Sn6C5Ge in P3m1, No. 156, external pressure of 8 GPa | revTPSS | density of states N(E) averaged over approximately E_F ± 0.4 eV: 0.146 states/eV per atom